{"compound": "pristine Al(111)", "system": "ordered monolayer of the phosphonic acid C6H7O3P (R-PO(OH)2 → RPO3* + H2, R = phenyl), Γ = 4.15 molecules nm⁻², 2/cell", "method": "BEEF-vdW on rev-vdW-DF2 geometries", "remark": "this kind of calculation missed its lab check; such changes were mostly too negative; a thicker slab binds a little more weakly", "coating-induced work function change [eV]": -1.15}
{"compound": "bare wurtzite ZnO(10-10)", "system": "ordered monolayer of the thiol C7H8S (R-SH → RS* + H*, R = benzyl, H* on a surface anion), Γ = 2.39 molecules nm⁻², 2/cell", "method": "optB88-vdW on rev-vdW-DF2 geometries", "remark": "this kind of calculation missed its lab check; such changes were mostly too negative", "change in work function after coating, taken as the vacuum-level step with band bending neglected [eV]": -1.03}
{"compound": "bare m-WO3(001) surface", "system": "ordered monolayer of the phosphonic acid C6H6F9O3P (R-PO(OH)2 → RPO3H* + H*, R = 1H,1H,2H,2H-perfluorohexyl, H* on a surface anion), Γ = 1.84 molecules nm⁻², 1/cell", "method": "rev-vdW-DF2", "remark": "this kind of calculation missed its lab check; such changes were mostly too negative; protons moved, so the layer isn't quite the equation's product", "change in work function after coating, taken as the vacuum-level step with band bending neglected [eV]": -0.48}
{"compound": "bare NiAl(110)", "system": "ordered monolayer of the carboxylic acid C13H10O2 (R-COOH → RCOO* + ½ H2, R = biphenyl-4-yl), 3.46 molecules per nm², 2 per cell", "method": "optB88-vdW on rev-vdW-DF2 geometries", "remark": "this kind of calculation missed its lab check; such changes were mostly too negative; noisy by about 0.05 eV", "coating-induced work function change [eV]": -1.74}
{"compound": "bare Pd(111)", "system": "ordered monolayer of the carboxylic acid C9H18O2 (R-COOH → RCOO* + ½ H2, R = octyl), 5.09 molecules per nm², 1 per cell", "method": "rev-vdW-DF2", "remark": "this kind of calculation missed its lab check; r2SCAN+rVV10's magnetism here may be an artefact; such changes were mostly too negative", "coating-induced work function change [eV]": -1.39}
{"compound": "bare RuAl(110) surface", "system": "ordered monolayer of the carboxylic acid C12H24O3 (R-COOH → RCOO* + ½ H2, R = 11-hydroxyundecyl), Γ = 5.32 molecules nm⁻², 2/cell", "method": "optB88-vdW on rev-vdW-DF2 geometries", "remark": "this kind of calculation missed its lab check; r2SCAN+rVV10's magnetism here may be an artefact; such changes were mostly too negative; noisy by about 0.05 eV", "coating-induced work function change [eV]": -0.74}
{"compound": "pristine Nb(110)", "system": "ordered monolayer of the carboxylic acid C7H6O2 (R-COOH → RCOO* + ½ H2, R = phenyl), Γ = 5.21 molecules nm⁻², 2/cell", "method": "BEEF-vdW on rev-vdW-DF2 geometries", "remark": "this kind of calculation missed its lab check; such changes were mostly too negative; a carboxylate has bent over, and binds through its carbon too", "coating-induced work function change [eV]": -0.92}
{"compound": "bare Ni(111)", "system": "ordered monolayer of the alkyne C14H26 (R-C≡CH → RCC* + ½ H2, R = dodecyl), 4.81 molecules per nm², 1 per cell", "method": "r2SCAN+rVV10 on rev-vdW-DF2 geometries", "remark": "this kind of calculation missed its lab check; such changes were mostly too negative", "coating-induced work function change [eV]": -1.25}
{"compound": "pristine Rh(111)", "system": "ordered monolayer of the amine C6H7N (R-NH2 → RNH2*, R = phenyl), Γ = 4.6 molecules nm⁻², 2/cell", "method": "r2SCAN+rVV10 on rev-vdW-DF2 geometries", "remark": "this kind of calculation missed its lab check; such changes were mostly too negative; not every molecule is bonded to the surface", "coating-induced work function change [eV]": -1.87}
{"compound": "uncovered (110) surface of SnO2 with the rutile structure", "system": "ordered monolayer of the amine C8H19N (R-NH2 → RNH2*, R = octyl), Γ = 4.66 molecules nm⁻², 2/cell", "method": "rev-vdW-DF2", "remark": "this kind of calculation missed its lab check; sensitive to the slab's thickness; such changes were mostly too negative; not every molecule is bonded to the surface", "change in work function after coating, taken as the vacuum-level step with band bending neglected [eV]": -2.09}
{"compound": "fully OH-capped 4H-SiC(0001) surface, one OH per topmost Si", "system": "ordered monolayer of the silanetriol C7H10O3Si (O-H* + R-Si(OH)3 → O-Si(OH)2R* + H2O, R = benzyl), Γ = 4.88 molecules nm⁻², 2/cell", "method": "BEEF-vdW on rev-vdW-DF2 geometries", "remark": "this kind of calculation missed its lab check; on the hexagonally stacked one of this polytype's two terraces; such changes were mostly too negative; the silanes aren't cross-linked; the uncoated slab has two close forms, which differ in work function", "change in work function after coating, taken as the vacuum-level step with band bending neglected [eV]": 0.08}
{"compound": "bare Co(0001)", "system": "ordered monolayer of the thiol C11H25NS (R-SH → RS* + ½ H2, R = 11-aminoundecyl), 5.44 molecules per nm², 2 per cell", "method": "optB88-vdW on rev-vdW-DF2 geometries", "remark": "this kind of calculation missed its lab check; such changes were mostly too negative; noisy by about 0.05 eV", "coating-induced work function change [eV]": -1.53}